Computed values

SCAN predicts that SrPb3O4 (Pm-3m) (remark: doubtful: the cell and its end members may not have kept one structure) has an energy of mixing ΔE_mix (reference states: SrO and PbO, both in space group Fm-3m) of -34.09 meV/atom.